- In2 Mg1 S4 (Fd-3m): r²SCAN r2SCAN electronic dielectric constant 5.61
- delafossite AgScO2 (R-3m): r²SCAN r2SCAN electronic dielectric constant 5.38
- La8BiSc7O24 (P-1): r²SCAN r2SCAN electronic dielectric constant 4.74
- F2 O1 Sb4 Sr8 (I4/mmm): r²SCAN r2SCAN electronic dielectric constant 6.79
- Lu1 O3 Y1 (Pnma): r²SCAN r2SCAN electronic dielectric constant 4.15
- As4 Ga4 S1 Zn1 (R3m): r²SCAN r2SCAN electronic dielectric constant 9.98
- Sb2 Si1 Zn1 (I-42d): r²SCAN r2SCAN electronic dielectric constant 14.38
- N2 Na1 Ta1 (R-3m): r²SCAN r2SCAN electronic dielectric constant 7.75
- Ga4AsP3 (P-43m): r²SCAN r2SCAN electronic dielectric constant 9.82
- Hf3 O12 Sr4 Ti1 (P-1): r²SCAN r2SCAN electronic dielectric constant 4.41
- Cd1 Mg2 O3 (P-3m1): r²SCAN r2SCAN electronic dielectric constant 3.78
- pyrite-type CdSe2: r²SCAN r2SCAN electronic dielectric constant 8.88